We ran DFT-PBE on an In6Sn(110) slab (space group C2/m) (slab thickness = 9.7 Å) and found that its density of states within about 0.2 eV of the Fermi energy is 0.414 states/eV per atom.

When a TiNbN2(11-20) slab (space group P-6m2) (slab thickness = 4.4 Å) is calculated with PW91, the density of states within about 0.2 eV of the Fermi energy is 0.753 states/eV per atom.